Computed values

Au₃Sc (space group I4/mmm, no. 139)
functional: r²SCAN
density of states at the Fermi level with spin-orbit coupling: 0.39 per eV per atom

BiDy₃Tl₄S₈ (space group R3̄m, no. 166)
functional: r2SCAN+rVV10 shifted to the HSE06 gap
ordinary refractive index at 589 nm: 3.14
refractive index for 589 nm light polarised parallel to the c-axis: 3.20

Bi₂GaIn (space group I4̄2d, no. 122)
functional: r2SCAN+rVV10
elastic constant C11: 59.6 GPa
elastic constant C12: 32.6 GPa
elastic constant C13: 32.7 GPa
elastic constant C33: 58.4 GPa
elastic constant C44: 27.1 GPa
elastic constant C66: 27.1 GPa

Sc₆Sb₃As₂Te (space group C2/m, no. 12)
functional: r²SCAN
ΔHf: -1.31 eV per atom

La3Ru2Al3 (space group C2/m)
functional: r²SCAN
real permittivity ε′ at 633 nm: 0.05
imaginary part of the relative permittivity at 633 nm: 23

Al₂ZnSeS₃ (space group P1, no. 1)
functional: r²SCAN
shear modulus: 30.4 GPa
elastic modulus (E): 75.8 GPa
Poisson's ratio: 0.25
density: 3.22 g/cc
K: 49.8 GPa
universal anisotropy factor AU: 1.0

AlCaAsO (space group P6₃mc, no. 186)
functional: r²SCAN
E(VB) − E(VB−1): 0.00 eV

NbLaN₂ (space group Pnma, no. 62)
functional: r²SCAN
R(450 nm): 30 %
R(550 nm): 42 %
R(633 nm): 41 %
R(650 nm): 41 %

BaZnAm2O5 (space group I4/mcm)
functional: r²SCAN
ΔHf: -2.76 eV per atom

SnTiS₂ (space group P3m1, no. 156)
functional: r2SCAN+rVV10
EF-referenced center of mass of the occupied S 3p partial DOS: -4.01 eV

HfNa₂S₃ (space group C2/m, no. 12)
functional: r²SCAN
energy above hull (E_hull): 0.0 meV per atom
atomization energy per atom: 4.62 eV per atom
density: 4.28 g/cc
formation enthalpy with spin-orbit coupling: -1.719 eV per atom

Ru₄MgSb₁₂ (space group Im3̄, no. 204)
functional: r²SCAN
computed bandgap: 0.00 eV

Zn₂Tl₂Si₈O₁₉ (space group C2, no. 5)
functional: r²SCAN
energy above hull (E_hull): 4 meV per atom
atomization energy per atom: 5.82 eV per atom
density: 4.20 g/cc
formation enthalpy with spin-orbit coupling: -2.631 eV per atom

Nb6RhZn (space group I4/mmm)
functional: r²SCAN
average volume of niobium atoms by Bader partitioning: 16.6 Å^3
average volume of rhodium atoms by Bader partitioning: 21.2 Å^3
average volume of zinc atoms by Bader partitioning: 15.5 Å^3

NaZrS2 (space group R-3m)
functional: r²SCAN
mean Bader charge on sodium atoms: 0.86 e
mean Bader charge on zirconium atoms: 1.96 e
mean Bader charge on sulfur atoms: -1.41 e

Sn₈Co (space group P6̄2m, no. 189)
functional: r²SCAN
R(450 nm): 75 %
R(550 nm): 75 %
R(633 nm): 74 %
R(650 nm): 74 %

Pd5Cu2Ag5 (space group C2/m)
functional: r²SCAN
volume: 15.3 Å³/atom

GaNb₄Ti₁₀ (space group C2/m, no. 12)
functional: r²SCAN
EFG Vzz (Ga): 0.39 ×10²¹ V/m²
asymmetry parameter of the electric field gradient at Ga: 0.40
modulus of the gallium nuclear quadrupole coupling e²Qq/h: 1.62 MHz
Ga NQR frequency ν_NQR (highest line): 0.829 MHz

C₂₆H₂₆N₂S₄ (space group P1, no. 1)
functional: r2SCAN+rVV10
electron effective mass m* along a direction tilted 9° from the reciprocal axis b*: 0.74 m_0
effective mass of electrons at an angle of 9° to the crystallographic a axis: 1.3 m_0

AlInHf₂ (space group P4/mmm, no. 123)
functional: r²SCAN
volume: 20.0 Å³/atom

Zn₂AgSr (space group Pmn2₁, no. 31)
functional: r²SCAN
elastic constant C11: 99.4 GPa
elastic constant C12: 28.5 GPa
elastic constant C13: 29.8 GPa
elastic constant C22: 70.5 GPa
elastic constant C23: 36.1 GPa
elastic constant C33: 52.0 GPa

Bi₄Rh₂Mg (space group R3̄m, no. 166)
functional: r2SCAN+rVV10
real permittivity ε′ at 633 nm: -7.0
imaginary part of the relative permittivity at 633 nm: 20

Cs2NaCrO4 (space group P21)
functional: r2SCAN+U
conduction-band effective mass: 15.00 m_0

CmPtAs (space group P-6m2)
functional: r²SCAN
distance between the nearest platinum and arsenic atoms: 2.48 Å
dNN(Cm–Pt): 3.18 Å